First-principles data

interstitially C-doped (2 -3 5)/(-1 0 -1) asymmetric GB (104°) in the MnP-type phase of NiSi, site ranked 18 of 147 from the most stable by a learned potential, 0.79 solute atoms per nm² by PBEsol (remark: not checked against measurements; may depend on the cell's size) -> segregation energy from its most stable site in bulk NiSi (negative if bound) -0.79 eV